Simulation summary

The N_O–F_O pair in monoclinic ZrO2 [P21/c, #14] (charge -1, spin 1/2, on the O site with 4 Zr at a mean 2.21 Å and the O site with 3 Zr at a mean 2.09 Å, about C1 symmetry, nucleus: Zr with 7 O at 2.06 to 2.30 Å, 5.7 Å from the atom with the most spin) was studied in HSE06 hybrid DFT, where its net spin on the atom (in its Voronoi cell) equals 0.010 electrons, its net s spin on the atom (in its PAW sphere) equals 0.002 electrons and its net d spin on the atom (in its PAW sphere) equals 0.007 electrons.

Within PBEsol on HSE06 geometries, the Ti_Hf–Ga_Hf pair in ordered Hf0.5Zr0.5O2 [Pc, #7] (polar orthorhombic phase, Hf and Zr in alternate (001) planes, charge 0, spin 1/2, about C1 symmetry, nucleus: Ti with 7 O at 1.85 to 2.38 Å, part of the defect, 1.85 Å from the atom with the most spin) (remark: a lower, rearranged state exists) is found to have a net spin on the atom (in its Voronoi cell) of -0.018 electrons.

The F_i–S_C pair in 4H-SiC [P63mc, #186] (4H polytype, charge 0, spin 1/2, on the hexagonal site of C, about Cs symmetry, nucleus: Si with 4 C at 1.88 to 1.92 Å, 5.79 Å from the atom with the most spin) was studied in r²SCAN on HSE06 geometries (remark: probably depends on the cell's size), where its net spin on the atom (in its Voronoi cell) equals 0.008 electrons.

The Sb_Si–P_Ge pair in zinc-blende Si0.5Ge0.5 [F-43m, #216] (an ordered alloy, charge +1, spin 1/2, about C3v symmetry, nucleus: P with 3 Si at 2.29 Å and 1 Sb at 2.76 Å, part of the defect and with the most spin) was studied in HSE06 hybrid DFT, where its net spin on the atom (in its Voronoi cell) equals 0.255 electrons, its net s spin on the atom (in its PAW sphere) equals 0.027 electrons, its net p spin on the atom (in its PAW sphere) equals 0.127 electrons and its net d spin on the atom (in its PAW sphere) equals 0.004 electrons.

The point defect Ir_i in beta-Si3N4 (charge +1, spin 1, about S6 symmetry, nucleus: Ir with 6 N at 2.46 Å and 6 Si at 2.81 Å, part of the defect and with the most spin) was studied in r²SCAN on HSE06 geometries, where its net spin on the atom (in its Voronoi cell) equals 1.532 electrons.

The Hf_Al–Ge_Al pair in wurtzite AlN [P63mc, #186] (charge -1, spin 1/2, about Cs symmetry, nucleus: Hf with 4 N at 2.00 to 2.23 Å and 1 Ge at 2.59 Å, part of the defect and with the most spin) was studied in r²SCAN on HSE06 geometries, where its net spin on the atom (in its Voronoi cell) equals 0.367 electrons.

The V_N–Mn_Ga pair in hexagonal GaN (charge +1, spin 2, about Cs symmetry, nucleus: Mn with 3 N at 1.92 to 1.93 Å, part of the defect and with the most spin) was studied in PBEsol on HSE06 geometries, where its net spin on the atom (in its Voronoi cell) equals 3.542 electrons.

Within HSE06 hybrid DFT, La on Hf's site next to Ta on Hf's site in monoclinic HfO2 [P21/c] (charge -1, spin 1/2, about C1 symmetry, nucleus: Ta with 7 O at 1.98 to 2.25 Å, part of the defect and with the most spin) is found to have a net spin on the atom (in its Voronoi cell) of 0.673 electrons, a net s spin on the atom (in its PAW sphere) of 0.079 electrons, a net p spin on the atom (in its PAW sphere) of 0.001 electrons, a net d spin on the atom (in its PAW sphere) of 0.665 electrons and a net f spin on the atom (in its PAW sphere) of 0.001 electrons.

Within DD-PBE0 on HSE06 geometries, the Se_Si–N_Si pair in diamond cubic Si [Fd-3m, #227] (charge 0, spin 1/2, about C3v symmetry, nucleus: Se with 3 Si at 2.42 to 2.43 Å, part of the defect, 2.42 Å from the atom with the most spin) (remark: the cell is far too small for this state; sensitive to the k-mesh) is found to have a net spin on the atom (in its Voronoi cell) of 0.027 electrons.

Within HSE06 hybrid DFT, the O_i–Hf_In pair in cubic In2O3 (charge 0, spin 1/2, on the In site with 6 O at a mean 2.19 Å, about C1 symmetry, nucleus: Hf with 7 O at 2.01 to 2.21 Å, part of the defect, 2.01 Å from the atom with the most spin) (remark: this charge is never the stable one) is found to have a net spin on the atom (in its Voronoi cell) of -0.019 electrons, a net s spin on the atom (in its PAW sphere) of -0.001 electrons, a net p spin on the atom (in its PAW sphere) of -0.001 electrons and a net d spin on the atom (in its PAW sphere) of -0.019 electrons.

The point defect W_Ge in tetragonal GeO2 (charge +1, spin 1/2, about D2h symmetry, nucleus: W with 6 O at 1.92 to 1.94 Å, part of the defect and with the most spin) was studied in HSE06 hybrid DFT, where its net spin on the atom (in its Voronoi cell) equals 0.751 electrons, its net s spin on the atom (in its PAW sphere) equals 0.067 electrons, its net p spin on the atom (in its PAW sphere) equals 0.002 electrons, its net d spin on the atom (in its PAW sphere) equals 0.747 electrons and its net f spin on the atom (in its PAW sphere) equals 0.001 electrons.

Within HSE06 hybrid DFT, Ge on P's site in zinc-blende GaP [F-43m] (charge 0, spin 1/2, about C1 symmetry, nucleus: Ga with 3 P at 2.34 to 2.36 Å and 1 Ge at 2.52 Å, 2.52 Å from the atom with the most spin) (remark: sensitive to the k-mesh) is found to have a net spin on the atom (in its Voronoi cell) of 0.137 electrons, a net s spin on the atom (in its PAW sphere) of 0.007 electrons, a net p spin on the atom (in its PAW sphere) of 0.113 electrons and a net d spin on the atom (in its PAW sphere) of 0.017 electrons.